hybrid DFT (HSE06) predicts that the (100) surface of Zr2PtSi2 [P4/mbm] (6.3 Å film) (remark: doubtful: it includes the strain energy of another functional's geometry) has a γ_surf of 2.01 J/m².

DFT (r2SCAN) predicts that O_{i} (q = 0) in intermetallic Ru3IrCu2Al6 [P4/mmm, No. 123] (48-atom cell) has an average DOS within approximately ±0.4 eV of the Fermi level of 0.454 states/eV per atom.

hybrid DFT (HSE06) predicts that Ag_{Cu} in stannite-type Cu2ZnSiTe4 (1 in 8) has a substitution energy E_sub of 0.28 eV.

DFT (PBEsol) gives Sn_{Mg} (q = 0) (13-fold site) in intermetallic Mg6CoSn2 [P-62m, No. 189] (27-atom cell) (remark: doubtful) a total magnetic moment per cell of 1.668 Bohr magnetons.

DFT (PBEsol) predicts that a (11-20) film of RuCo2PtAl4 (about 8 Å thick ({110} on the underlying cubic axes), with Ge for the outermost Al) has an average DOS within approximately ±0.2 eV of the Fermi level of 0.552 states/eV per atom.

HSE06+D3 predicts that a sheet of CaOBr [C2/m] (2 layers) has a calculated band-gap energy of 4.83 eV.

hybrid DFT (HSE06) predicts that Cu_{i} (q = 0) in sodium magnesium copper fluoride (NaMgCuF6) [P312, No. 149] (27-atom cell) has a calculated gap between the highest occupied and lowest unoccupied levels of 1.760 eV, a total magnetic moment per cell of 5 Bohr magnetons and a largest local spin magnetic moment μ_spin of 1.243 Bohr magnetons.

MS-B86bl predicts that Y_{Nb} in B-Nb2O5 (1 in 8) has a total magnetic moment per cell of 2 Bohr magnetons and a largest local spin magnetic moment μ_spin of 0.581 Bohr magnetons.